DFT results

a-InGaZnO (In:Ga:Zn = 3:2:1), O atom (bonded to 2 In and 2 Zn; 2.66 Å from the defect) at an O vacancy holding two H (charge 0; as two H on metals; the missing O was bonded to 2 In, 1 Ga and 1 Zn; nearest metals Zn at 1.7 Å, Ga at 2.0 Å, In at 2.8 Å, In at 2.8 Å and In at 3.2 Å) by DFT (r2SCAN) (remark: not checked against measurements; a learned potential made the glass; includes a lasting rearrangement of the glass; with the core hole its sign may differ) => O 1s binding energy shift without final-state effects, relative to the O average in the defect-free film -0.19 eV, ΔE<sub>B</sub>(O 1s, initial state) with respect to the same site in the defect-free cell -0.07 eV
a Ti vacancy in a stack of amorphous HfO2 between TiN(001) electrodes, 4.2 Å inside the electrode from interface 1, at a site bonded to 6 N, 8.6×10¹³ per cm² by DFT (PBEsol) (remark: one site in one model; only its sign was checked against measurements) => change in electron barrier height, ΔΦ<sub>B</sub>,n (positive = higher EWF) -0.01 eV